Computed values

## O on N's site with added H near the interface of Si3N4 on the polar faces of GaN, d = 6.0 Å into GaN, interface 2: N-polar GaN(000-1)/Si3N4
TASK results
remark: one site in one model; a metastable level in HSE06; the same calculation in HSE06 missed its lab check
transition level above valence band of GaN (+1/0): 0.63 eV

## near-interface O vacancy in SiO2/GaN(1-100), 3.9 Å from interface 1 in a-SiO2, coordinated by 2 Si
TASK results
remark: one site in one model; the same calculation in HSE06 missed its lab check
transition level above valence band of GaN (+2/0): 0.55 eV

## Fe on Ga's site with added H near the interface of Al2O3 on GaN(0001), d = 3.4 Å into GaN, interface 1: Ga-polar GaN(0001)/Al2O3
TASK results
remark: one site in one model; the passivant doesn't stay bonded at the defect; its depth differs with its charge; not checked against measurements
transition level above valence band of GaN (+1/0): 1.56 eV